Simulation summary

Q: What does r²SCAN ΔSCF on r²SCAN+rVV10 geometries give for a surface Mo atom (bonded to H and 10 Mo; level with the adsorbate-free surface's top heavy atom; one of 2 alike) beside the adsorbed product of the step NH3 → NH2* + H* (NH3 dissociates at a bond to H) on clean Mo(110) (coverage 0.89 per nm²) (remark: the product may have lower forms)?
A: The Mo 3d5/2 binding energy (referenced to the Fermi level, calibrated to one measured line) is 227.74 eV, the Mo 3d5/2 binding energy shift relative to the substrate peak is -0.16 eV, the initial-state part of BE(Mo 3d5/2) − BE(substrate Mo 3d5/2) is -0.06 eV and the final-state contribution to the Mo 3d5/2 core-level shift relative to the substrate peak is -0.10 eV.